crystal, symmetry, case, method, result
Bi3(Se2O5)(SeO3)3F, P21, As on Se's site, "the study of a defect (r2SCAN, against HSE06's band edges, with one trapped carrier's self-interaction removed)", "defect's formation energy in mid-gap, under the growth that favours it 0.64 eV"
Sb2AsS2, C2/m, interstitial K, "the study of a defect (r2SCAN+rVV10, against HSE06's band edges)", "defect's formation energy in mid-gap, under the growth that favours it 3.20 eV; interstitial's formation energy in mid-gap, from its element 0.78 eV"
monoclinic Ag2Ga2Te3S, C2, As_S center, "the study of a defect (r2SCAN+rVV10, against HSE06's band edges)", "defect's formation energy in mid-gap, under the growth that favours it 0.50 eV; defect's formation energy in mid-gap on its cheapest site, under the growth that favours it 0.50 eV"
monoclinic AsIO5, Cc, Zr_As center, "the study of a defect (r2SCAN, against HSE06's band edges, with one trapped carrier's self-interaction removed)", "defect's formation energy in mid-gap, under the growth that favours it 1.01 eV"
LiNbO3-type zinc tin trioxide, -, Si_i center, "the study of a defect (r2SCAN, against HSE06's band edges)", "defect's formation energy in mid-gap, under the growth that favours it -0.68 eV; interstitial's formation energy in mid-gap, from its element -4.37 eV"
pyrochlore calcium pyrotantalate, -, H_i center, "the study of a defect (r2SCAN, against HSE06's band edges)", "defect's formation energy in mid-gap, under the growth that favours it 0.12 eV"
α-trigermanium tetranitride, -, Ga_Ge center, "the study of a defect (r2SCAN, against HSE06's band edges, with one trapped carrier's self-interaction removed)", "defect's formation energy in mid-gap, under the growth that favours it 0.96 eV"
hexagonal Zn2Ti3O8, P63mc, La_Ti center, "the study of a defect (r2SCAN, against HSE06's band edges)", "defect's formation energy in mid-gap, under the growth that favours it 2.84 eV"
BiS2, C2/m, Pb on S's site, "the study of a defect (r2SCAN+rVV10, against HSE06's band edges)", "defect's formation energy in mid-gap, under the growth that favours it 2.34 eV"
MgCd3Te4, Amm2, Ag on Mg's site, "the study of a defect (r2SCAN+rVV10, against HSE06's band edges, with one trapped carrier's self-interaction removed)", "defect's formation energy in mid-gap, under the growth that favours it 0.30 eV"
beta-indium(II) selenide, -, Pt_In center, "the study of a defect (r2SCAN+rVV10, against HSE06's band edges)", "defect's formation energy in mid-gap, under the growth that favours it 2.36 eV"
orthorhombic InAsSe3, Cmc21, Fe_i center, "the study of a defect (r2SCAN+rVV10, against HSE06's band edges)", "defect's formation energy in mid-gap, under the growth that favours it 1.38 eV; interstitial's formation energy in mid-gap, from its element 0.77 eV"
cubic ordered Mg0.75Cd0.25Te, P-43m, Ni_i center, "the study of a defect (r2SCAN+rVV10, against HSE06's band edges)", "defect's formation energy in mid-gap, under the growth that favours it 1.78 eV; interstitial's formation energy in mid-gap, from its element 1.78 eV"
wurtzite zinc monoxide, -, H_i center, "the study of a defect (r2SCAN, against HSE06's band edges)", "defect's formation energy in mid-gap, under the growth that favours it 0.64 eV"
dehydroxylated pyrophyllite (Al2Si4O11), P-1, Na_i center, "the study of a defect (r2SCAN+rVV10, against HSE06's band edges, with one trapped carrier's self-interaction removed)", "defect's formation energy in mid-gap, under the growth that favours it 0.00 eV; interstitial's formation energy in mid-gap, from its element -1.48 eV"
monoclinic GeNb2O6, C2/c, Li_Ge center, "the study of a defect (r2SCAN, against HSE06's band edges)", "defect's formation energy in mid-gap, under the growth that favours it 0.71 eV"